Computed values

c-[CCCH2CH2CCHCH2CH]* + O* → c-[CCCH2CH2CCCH2CH]* + OH* on Ru(0001) was studied in optB88-vdW//rev-vdW-DF2 (remark: not checked against measurements), where its ΔE of reaction with adsorbates at infinite separation equals 0.38 eV.